Simulation summary

monoclinic MnO(OH)·H2O (No. 4); r2SCAN+rVV10; maximum local moment m_max 3.21 Bohr magnetons; μ0M 0.00 T; energy of the lowest non-ferromagnetic order relative to the ferromagnetic state -66 meV per magnetic atom